DFT results

## CuAuSn (space group I4/mmm), uniaxial [110] strain of +4.5%
optB88-vdW results
remark: doubtful
energy relative to the unstrained cell: 6.103 meV/atom

## YInSi2O7 (space group C2)
TASK results
mean electron mass: 0.57 m_e

## KHSe (space group R3m)
r²SCAN results
lowest optical phonon at the zone centre (negative if imaginary): 93.33 cm⁻¹

## L12 CrPt3, +1.5% biaxial (001) strain at constant perpendicular cell length
r²SCAN results
remark: without LO-TO splitting
top optical phonon: 197 cm-1

## BSi2P (space group I-42d), at 2 GPa
PBEsol+D3 results
volume: 15 Å³/atom

## BeCu2SnSeS3 (space group P1)
HSE results
computed band gap: 1.7 eV

## Li5YO4 (space group C2/m)
GGA-PBEsol results
volume: 11 Å³/atom

## Co2HfGa (space group P4/mmm)
r²SCAN+rVV10 results
remark: doubtful: the cell and its end members may not have kept one structure
energy of mixing from CoGa and CoHf in the Pm-3m structure: 18.07 meV/atom

## Zn6TiO8 (space group Fm-3m), [111] axis strained by +1.5%, remaining dimensions unchanged
r²SCAN results
lowest optical phonon at the zone centre (negative if imaginary): 52.80 cm⁻¹
mean electronic relative permittivity: 4.729
long-wavelength refractive index (mean over directions): 2.175
birefringence (extraordinary less ordinary index): 0.012

## NaLiSe (space group P4/nmm)
PBEsol+SOC results
computed band gap: 2.2 eV

## BaReN3 (space group Cmcm)
r²SCAN+rVV10 results
energy of formation: -0.5 eV/atom

## VNi6Bi (space group P4/mmm), -3% biaxial strain in the (001) plane, other dimensions held
HSE results
lowest optical phonon at the zone centre (negative if imaginary): 62.62 cm⁻¹

## Bi2Te3-type indium sesquitelluride, uniaxial [0001] strain of +1.2%
HSE06+D3(BJ) results
computed band gap: 0.0 eV
experiment: unstrained In2Te3 (F-43m): band gap 1.0 eV (298 K)

## Al2S2ClBr (space group Cm)
HSE06+BSE results
binding energy of the lowest direct exciton: 0.838 eV
refractive index at 589 nm with excitons: 2.041

## V5Co (space group P4/mmm)
r²SCAN+rVV10 results
density of states within about 0.2 eV of the Fermi level: 1.038 states/eV per atom

## SrMgZn (space group P4/nmm)
HSE results
lowest optical phonon at the zone centre (negative if imaginary): 77.52 cm⁻¹